Computed values

crystal, space group, system, functional, calculated smallest direct gap [eV]
K2TeCl4I2, I4/mmm, at 4.5 GPa, HSE06, 2.592
MgCN2, Pnma, -, DD-r²SCANH, 7.226